{"formula": "orthorhombic Rh6Cu3SnSi2", "sg": "Immm", "xc": "PBEsol+DMFT", "theoretical band gap [eV]": 0.00}
{"formula": "monoclinic Ba4Tl3InAs4", "sg": "Cm", "xc": "PBEsol", "volume [Å³/atom]": 32.6}
{"formula": "Sr3CaMg2", "sg": "P4/mmm", "xc": "HSE06", "theoretical band gap [eV]": 0.00}
{"formula": "27R-carborundum", "xc": "r2SCAN", "lowest optical phonon at the zone centre (negative if imaginary) [cm⁻¹]": 103.3, "mean electronic relative permittivity": 6.616, "long-wavelength refractive index (mean over directions)": 2.572, "birefringence (extraordinary less ordinary index)": 0.046, "measured": "SiC (phase not stated): electronic permittivity 6.7 (approximate), size of the birefringence 0.043 (single crystal, at 589 nm); SiC (wurtzite, P63mc): refractive index 2.654"}